Task: estimate the PBE result for HfZrCN (space group #156).
Answer: lattice constant a 3.219 Å, cell parameter along the c axis 5.538 Å, ρ 9.883 g/cm³ and average nearest-neighbor distance 2.305 Å

Task: estimate the PBE+U result for Cs4MnNi3F12 (space group #166).
Answer: enthalpy of formation -2.7 eV/atom

Task: estimate the PBEsol result for GaAl5P6 (space group #6) (keeping the GaAl5As6 lattice).
Answer: average nearest-neighbor distance 2.458 Å and ⟨d⟩ from the P site to its 4 NNs 2.459 Å

Q: What does PBE give for GeS2 (space group I-42d) (+3% uniaxial strain along [110])?
A: The energy relative to the unstrained structure is 1.148 meV/atom and the uniaxial stress σ (positive in tension) is 0.566 GPa.